a (11-20)-oriented SrLiP surface [P-6m2] (10.6 Å film) was studied in TASK, where its electron affinity equals 0.86 eV.
Ga2InN2As [Imm2] was studied in DFT-PBEsol, where its density of states within about 0.2 eV of the Fermi level equals 0.156 states/eV per atom, its shear modulus (Hill average) equals 39.79 GPa, its Young's modulus (Hill average) equals 107.0 GPa, its Poisson's ratio (Hill average) equals 0.345, its Vickers hardness (empirical estimate) equals 6.008 GPa and its longitudinal speed of sound in a polycrystal equals 5.201 km/s.
Within PET-OMat-S (machine-learned potential), TaTi7N4 [Imma] (middle pair) is found to have an interaction energy of the pair (negative for attraction) of 0.007 eV.
Hf2As [P4/nmm] was studied in DFT-PBEsol, where its volume equals 18.6 Å³/atom.
Within DFT-PBEsol, Ta2Ru3IrAl2 [P4mm] is found to have a density of states within about 0.2 eV of the Fermi level of 0.500 states/eV per atom, a shear modulus (Hill average) of 85.98 GPa, a Young's modulus (Hill average) of 231.3 GPa, an elastic constant C11 of 318.2 GPa, an elastic constant C12 of 187.2 GPa and an elastic constant C13 of 230.6 GPa.
Pt3MnO8 [R-3m] was studied in optB88-vdW (remark: not the ground state; doubtful), where its mean electron mass equals 1.30 m_e.
A Ge atom occupying a Ga lattice site (GeGa) (10-fold site) in Ga6Zn2Ba [P4/mmm] (1 in 24) was studied in DFT (r2SCAN), where its substitution energy equals 0.45 eV.
The (010) surface of Mg2CdSe3 [Cc] (6.3 Å film) was studied in DFT (r2SCAN), where its ionization energy equals 6.19 eV.
Within HSE06+D3, SnKFI2 [P21/m] is found to have a lattice constant a of 8.378 Å, a lattice constant b of 4.518 Å, a lattice constant c of 9.334 Å, a density of 4.332 g/cm³, a mean distance to the nearest neighbour of 2.654 Å and a β of the conventional cell of 110.9 °.
a (11-20)-oriented Al2NP surface [R3m] (3.5 Å film) was studied in LAK (remark: doubtful: it includes the strain energy of another functional's geometry), where its surface energy equals 0.43 J/m2.
Within r²SCAN+rVV10, TaNiO4 [I41md] (remark: doubtful: it includes the strain energy of another functional's geometry) is found to have an energy of formation of -2.24 eV/atom.
a (001)-oriented Au2Mg4Ca surface [P42/mnm] (6.7 Å film) was studied in DFT-PBEsol (remark: doubtful), where its density of states within about 0.2 eV of the Fermi level equals 0.558 states/eV per atom.